Calculated properties

Si(100) 2×1 with both atoms of every dimer bearing one Cl, etch step (*Si)2(*SiCl)Si• + SF4(g) → (*Si)2(*SiCl)SiF + SF3(g) (the dangling bond taking F from SF4), 1.18 nm² cell
functional: transition-state theory on HSE06-D3(BJ)//r2SCAN+rVV10
remark: this method missed its lab check on barriers; semilocal DFT tends to lower or remove radicals' barriers
log10 of the rate per vacant site in s⁻¹ for barrier crossing from the gas phase, 1 Torr and 25 °C: 1.0
log10 of the rate per vacant site in s⁻¹ for barrier crossing from the gas phase, 1 Torr and 250 °C: 1.5
log10 of the rate per vacant site in s⁻¹ for barrier crossing from the gas phase, 1 Torr and 600 °C: 1.9
log10 of the first-order rate constant in s⁻¹ for reaction of the adsorbed reactant at 25 °C: 10.1
log10 of the first-order rate constant in s⁻¹ for reaction of the adsorbed reactant at 250 °C: 11.7